DFT results

Sc2Fe3Al (space group P63/mmc), (10-11) surface, ending in half a plane of Al over ScFe | r2SCAN meta-GGA | surface formation energy 1.96 J m⁻²
Ca3AsN (space group Pm-3m), (210) surface, ending in half a plane of CaAs over Ca2N | r2SCAN meta-GGA | surface formation energy 1.07 J m⁻²
Fe2(SO4)3(0001) slab (space group R-3), Fe-terminated, with 3 O beneath | r2SCAN+U | surface formation energy 0.80 J m⁻²
Sr3Fe2O5(011) slab (space group Immm), terminated by a half-occupied layer of Sr, with O, Sr and O beneath | r2SCAN+U | surface formation energy 1.18 J m⁻²
pekovite (SrSi2B2O8), (001) face, terminated by 2 O, with SrB2O beneath | r2SCAN meta-GGA | surface formation energy 0.91 J m⁻²
SrSc4O6(130) slab (space group Cmcm), Sr-terminated, with a half-occupied layer of O and 2 O beneath | r2SCAN meta-GGA | surface formation energy 0.92 J m⁻²
Zr6ON (space group R-3), (10-11) surface, ending in half a plane of O over Zr | r2SCAN meta-GGA | surface formation energy 1.91 J m⁻²
trirutile Ta2VO6(110) slab, terminated by 2 O, with O beneath | r2SCAN+U | surface formation energy 1.23 J m⁻²